Calculated properties

Ti2Ge (10-10) (#189), 6.0 Å thin film; CHGNet 0.3.0 (machine-learned potential); surface energy γ: 1.35 J m⁻²
Hf3PtAl3Ge2 (10-10) (#189), 17.6 Å thin film; DFT (PBEsol); surface energy γ: 1.48 J m⁻²
Ir2Rh (P4/mmm), (101) surface, 10.5 Å film; DFT (PBEsol); surface energy γ: 3.00 J m⁻²
TaCoNiAl (110) (#216), 8.3 Å thin film; HSE06 hybrid DFT (remark: doubtful: it includes the strain energy of another functional's geometry); surface energy γ: 2.10 J m⁻²
SrHN (001) (#63), 8.1 Å thin film; r2SCAN meta-GGA; surface energy γ: 0.39 J m⁻²
ordered Sn0.5Ge0.5O2 (001) (#12), 14.8 Å thin film; HSE06 hybrid DFT; surface energy γ: 0.55 J m⁻²
KTlO2 (11-20) (#166), 5.2 Å thin film; LAK (remark: doubtful: it includes the strain energy of another functional's geometry); surface energy γ: 0.66 J m⁻²
Sc5Ir4In (101) (#123), 9.2 Å thin film; vdW-DF3-opt1; surface energy γ: 2.19 J m⁻²